First-principles data

At the LAK on r2SCAN geometries level, an O atom (neighbours Ga at 1.85 Å (which has 4 O), Ga at 1.86 Å (4 O), Zn at 1.90 Å (3 O); 2.54 Å from the defect) at interstitial H (charge 0; as H on metal; nearest metals Zn at 1.7 Å, In at 2.6 Å, In at 2.8 Å, In at 3.0 Å and Ga at 3.2 Å) in low-density amorphous structure of InGaZnO₄ at 4.75 grams per cubic centimetre (remark: a learned potential made the glass; the structure isn't a minimum in HSE06; this form is never the stable one in HSE06) shows an isotropic hyperfine interaction constant of the ¹⁷O nucleus of -23.2 MHz, a ¹⁷O hyperfine principal value (smallest in magnitude) of -6.2 MHz, a ¹⁷O hyperfine coupling A_yy (intermediate-magnitude principal value) of -6.4 MHz and a largest-magnitude principal component of the oxygen-17 hyperfine interaction of -57.0 MHz.